DFT results

Q: What does r²SCAN on HSE06 geometries give for a complex of the O self-interstitial and a Cl atom occupying an O lattice site in monoclinic ZrO$_{2}$ (charge -2, spin 1/2, on the O site with 3 Zr at a mean 2.09 Å, about C1 symmetry, nucleus: O with 3 Zr at 2.10 to 2.19 Å and 1 O at 2.37 Å, part of the defect, 3.4 Å from the atom with the most spin)?
A: The ¹⁷O NQCC is -1.64 MHz and the N↑ − N↓ in the atom's Voronoi cell is 0.008 electrons.

Q: What does RPBE//r²SCAN+rVV10 give for the reaction Zr(CH3CN)* + CH3CN(g) → Zr(CH3CN)2* at the added Zr atom (originally bonded to 6 F) on β-ZrF$_{4}$(100) with one extra ZrF$_{4}$ unit (1.54 nm² slab cell) (remark: not checked against measurements)?
A: The ligand uptake energy (negative = exothermic) is 0.11 eV.

Task: estimate the HSE06-D3(BJ)//r²SCAN+rVV10 with a ωB97M-V cluster correction result for the etch step (*O)2SiCl2 + HF(g) → (*O)SiCl2F + *OH (HF breaking the Si-O back bond; once the site has reacted with 1 HCl) on Cl/α-cristobalite SiO$_{2}$(101) at a coverage of 4.9 nm⁻² (A$_{cell}$ = 1.63 nm²) (remark: not checked against measurements).
Answer: energy change on adsorption of the intact reactant (negative if bound) -0.18 eV and energy change on forming the product from the separated reactants 0.28 eV

Task: estimate the r²SCAN molecular dynamics result for the recoil ejection of Cl from the surface of amorphous HfO$_{2}$ (6.7 OH per nm²) after substitution of Cl for OH at 1.7 per nm² (single trajectory, Cl bonded to 2 Hf atoms of the slab and 2.32 Å lower than the highest atom, given 6.859 eV of kinetic energy along the outward normal, 1.19 nm² supercell, T = 0 K) (remark: a learned potential made the glass).
Answer: Cl height change z(8.74 fs) − z(0) 0.53 Å, Cl height change z(17.74 fs) − z(0) 1.04 Å, Cl height change z(26.74 fs) − z(0) 1.52 Å, Cl height change z(37.24 fs) − z(0) 2.04 Å, Cl height change z(47.74 fs) − z(0) 2.53 Å and Cl height change z(59.74 fs) − z(0) 3.04 Å